Simulation summary

Within r²SCAN, Pd8Zn2Al (space group C2/m, monoclinic) is found to have an electrons per atom (filled shells, Pd 4d) of 9.4, a band centre from the Fermi level (filled shells, Pd 4d) of -2.73 eV, an electrons per atom (filled shells, Zn 3d) of 10, a band centre from the Fermi level (filled shells, Zn 3d) of -7.13 eV, an electrons per atom (filled shells, Al 3p) of 2.0 and a band centre from the Fermi level (filled shells, Al 3p) of -3.84 eV. Within r²SCAN, Hf3SnCN (space group P-3m1) is found to have an electrons per atom (filled shells, Hf 5d) of 2.8, a band centre from the Fermi level (filled shells, Hf 5d) of -3.56 eV, an electrons per atom (filled shells, Sn 5s) of 1.4, a band centre from the Fermi level (filled shells, Sn 5s) of -8.07 eV, an electrons per atom (filled shells, Sn 5p) of 2.7 and a band centre from the Fermi level (filled shells, Sn 5p) of -3.72 eV. Within r²SCAN, Mn5Rh6Si (space group Immm, orthorhombic) is found to have an electrons per atom (filled shells, Mn 3d) of 5.5, a band centre from the Fermi level (filled shells, Mn 3d) of -2.80 eV, an electrons per atom (filled shells, Rh 4d) of 8.5, a band centre from the Fermi level (filled shells, Rh 4d) of -2.81 eV, an electrons per atom (filled shells, Si 3p) of 2.8 and a band centre from the Fermi level (filled shells, Si 3p) of -4.57 eV. Na3FeSn3S8 (space group R-3m, rhombohedral) was studied in r²SCAN, where its electrons per atom (filled shells, Fe 3d) equals 6.3, its band centre from the Fermi level (filled shells, Fe 3d) equals -3.82 eV, its electrons per atom (filled shells, Sn 5s) equals 1.3, its band centre from the Fermi level (filled shells, Sn 5s) equals -8.23 eV, its electrons per atom (filled shells, Sn 5p) equals 1.9 and its electrons per atom (filled shells, S 3p) equals 4.8. VRhPt2 (space group P4/mmm, tetragonal) was studied in r²SCAN, where its electrons per atom (filled shells, V 3d) equals 3.7, its band centre from the Fermi level (filled shells, V 3d) equals -2.34 eV, its electrons per atom (filled shells, Rh 4d) equals 8.3, its band centre from the Fermi level (filled shells, Rh 4d) equals -3.02 eV, its electrons per atom (filled shells, Pt 5d) equals 8.9 and its band centre from the Fermi level (filled shells, Pt 5d) equals -4.10 eV. RhPd2Pt (space group P4/mmm, tetragonal) was studied in r²SCAN, where its electrons per atom (filled shells, Rh 4d) equals 8.1, its band centre from the Fermi level (filled shells, Rh 4d) equals -2.68 eV, its electrons per atom (filled shells, Pd 4d) equals 9.2, its band centre from the Fermi level (filled shells, Pd 4d) equals -2.97 eV, its electrons per atom (filled shells, Pt 5d) equals 9.0 and its band centre from the Fermi level (filled shells, Pt 5d) equals -2.97 eV. TiBr2Cl (space group Amm2, orthorhombic) was studied in r2SCAN+U+rVV10, where its electrons per atom (filled shells, Ti 3d) equals 2.5, its band centre from the valence band top (filled shells, Ti 3d) equals -2.53 eV, its electrons per atom (filled shells, Br 4p) equals 5.3, its band centre from the valence band top (filled shells, Br 4p) equals -2.70 eV, its electrons per atom (filled shells, Cl 3p) equals 5.4 and its band centre from the valence band top (filled shells, Cl 3p) equals -3.43 eV. Within r²SCAN, Ta4Pt5Sn5 (space group I-4, tetragonal) is found to have an electrons per atom (filled shells, Sn 5p) of 2.9 and a band centre from the valence band top (filled shells, Sn 5p) of -2.89 eV. Within r2SCAN+rVV10, C3H5N7O5 (space group P21) is found to have an electrons per atom (filled shells, C 2p) of 2.2, a band centre from the valence band top (filled shells, C 2p) of -5.51 eV, an electrons per atom (filled shells, H 1s) of 0.6, a band centre from the valence band top (filled shells, H 1s) of -7.46 eV, an electrons per atom (filled shells, O 2p) of 4.5 and a band centre from the valence band top (filled shells, O 2p) of -2.72 eV. ordered RuGa0.5Al0.5 (space group P4/mmm, tetragonal) was studied in r²SCAN, where its electrons per atom (filled shells, Al 3p) equals 1.9 and its band centre from the Fermi level (filled shells, Al 3p) equals -3.85 eV. Within r²SCAN, Ca4Ta2O9 (space group P63/m) is found to have an electrons per atom (filled shells, Ta 5d) of 2.4, a band centre from the valence band top (filled shells, Ta 5d) of -2.94 eV, an electrons per atom (filled shells, O 2p) of 5.1 and a band centre from the valence band top (filled shells, O 2p) of -1.56 eV. Within r²SCAN, NbRhPtZn (space group I-4m2, tetragonal) is found to have an electrons per atom (filled shells, Nb 4d) of 4.3, a band centre from the Fermi level (filled shells, Nb 4d) of -3.41 eV, an electrons per atom (filled shells, Rh 4d) of 8.4, a band centre from the Fermi level (filled shells, Rh 4d) of -3.18 eV, an electrons per atom (filled shells, Pt 5d) of 8.9 and a band centre from the Fermi level (filled shells, Pt 5d) of -4.42 eV. MgAg2ZnGa (space group P3m1, trigonal) was studied in r²SCAN, where its electrons per atom (filled shells, Ag 4d) equals 9.8, its band centre from the Fermi level (filled shells, Ag 4d) equals -5.60 eV, its electrons per atom (filled shells, Zn 3d) equals 10, its band centre from the Fermi level (filled shells, Zn 3d) equals -7.41 eV, its electrons per atom (filled shells, Ga 4s) equals 1.5 and its band centre from the Fermi level (filled shells, Ga 4s) equals -6.25 eV. Within r2SCAN+rVV10, Ag2BrClF (space group C2/m, monoclinic) is found to have an electrons per atom (filled shells, Ag 4d) of 9.7, a band centre from the Fermi level (filled shells, Ag 4d) of -2.66 eV, an electrons per atom (filled shells, Br 4p) of 5.4, a band centre from the Fermi level (filled shells, Br 4p) of -2.76 eV, an electrons per atom (filled shells, Cl 3p) of 5.5 and a band centre from the Fermi level (filled shells, Cl 3p) of -2.95 eV. Within r2SCAN+rVV10, NaBaAuSnS4 (space group I-4, tetragonal) is found to have an electrons per atom (filled shells, Sn 5p) of 2.0, an electrons per atom (filled shells, S 3p) of 4.9 and a band centre from the valence band top (filled shells, S 3p) of -3.37 eV. Sc3Rh2IrSn3 (space group P-62m) was studied in r²SCAN, where its electrons per atom (filled shells, Sn 5s) equals 1.4, its band centre from the Fermi level (filled shells, Sn 5s) equals -7.97 eV, its electrons per atom (filled shells, Sn 5p) equals 2.9 and its band centre from the Fermi level (filled shells, Sn 5p) equals -3.15 eV. TlGaCr2O8 (space group P-3m1, trigonal) was studied in r²SCAN, where its electrons per atom (filled shells, Ga 4p) equals 0.7, its band centre from the valence band top (filled shells, Ga 4p) equals -4.60 eV, its electrons per atom (filled shells, Cr 3d) equals 3.9, its band centre from the valence band top (filled shells, Cr 3d) equals -3.75 eV, its electrons per atom (filled shells, O 2p) equals 4.7 and its band centre from the valence band top (filled shells, O 2p) equals -2.25 eV. RbCaGaF6 (space group Imma) was studied in r²SCAN, where its electrons per atom (filled shells, F 2p) equals 5.7 and its band centre from the valence band top (filled shells, F 2p) equals -1.30 eV. Within r²SCAN, Ti4NiAl11 (space group P4mm, tetragonal) is found to have an electrons per atom (filled shells, Ti 3d) of 3.1, a band centre from the Fermi level (filled shells, Ti 3d) of -1.77 eV, an electrons per atom (filled shells, Ni 3d) of 8.8, a band centre from the Fermi level (filled shells, Ni 3d) of -2.25 eV, an electrons per atom (filled shells, Al 3p) of 2.2 and a band centre from the Fermi level (filled shells, Al 3p) of -3.82 eV. Ba6Cu11F34 (space group P-1, triclinic) was studied in r2SCAN+U, where its electrons per atom (filled shells, Ba 5p) equals 6.0, its band centre from the valence band top (filled shells, Ba 5p) equals -9.84 eV, its electrons per atom (filled shells, Cu 3d) equals 9.1, its band centre from the valence band top (filled shells, Cu 3d) equals -2.87 eV, its electrons per atom (filled shells, F 2p) equals 5.8 and its band centre from the valence band top (filled shells, F 2p) equals -2.91 eV. Within r²SCAN, Y2PtAg (space group Fm-3m, cubic) is found to have an electrons per atom (filled shells, Y 4d) of 2.1, a band centre from the Fermi level (filled shells, Y 4d) of -2.45 eV, an electrons per atom (filled shells, Pt 5d) of 9.0, a band centre from the Fermi level (filled shells, Pt 5d) of -3.42 eV, an electrons per atom (filled shells, Ag 4d) of 9.7 and a band centre from the Fermi level (filled shells, Ag 4d) of -5.51 eV. Cs4AgAuF (space group P21/m, monoclinic) was studied in r²SCAN, where its electrons per atom (filled shells, F 2p) equals 5.9 and its band centre from the Fermi level (filled shells, F 2p) equals -5.58 eV. Within r2SCAN+rVV10, C12H10N2O3 (space group P-1, triclinic) is found to have an electrons per atom (filled shells, N 2p) of 2.7 and a band centre from the valence band top (filled shells, N 2p) of -5.23 eV. Within r2SCAN+rVV10, NpBr3·6H2O (space group P2/c, monoclinic) is found to have an electrons per atom (filled shells, Np 6d) of 1.1, a band centre from the valence band top (filled shells, Np 6d) of -5.70 eV, an electrons per atom (filled shells, Np 5f) of 4.2, a band centre from the valence band top (filled shells, Np 5f) of -0.10 eV, an electrons per atom (filled shells, O 2p) of 4.9 and a band centre from the valence band top (filled shells, O 2p) of -6.81 eV.